DFT results

We ran vdW-DF2 on a Cd3 Hg2 S1 Te4(010) slab (P1) (slab thickness = 4.5 Å) and found that its ionization energy is 5.57 eV.
When the (010) surface of Ca6S5 (C2/m) (11.9 Å film) is calculated with WC, the ionization energy is 3.24 eV.
When an isolated sheet of O4 Pt1 Sn1 (C2/m) (3-layer) is calculated with sX-LDA, the ionization energy is 9.30 eV.
When a sheet of NiPSe3 (C2/m) (1 layer) is calculated with r2SCAN (remark: not the ground state), the ionization energy is 5.21 eV.